Calculated properties

| formula | symmetry | method | width of hyperbolic range [eV] | mean interband ε2 from 800 to 2500 nm |
|---|---|---|---|---|
| CuCa2Sr | Cmcm | r²SCAN | 0.00 | 29 |
| Pt5Y3Si | Imma | r²SCAN | 0.00 | 40 |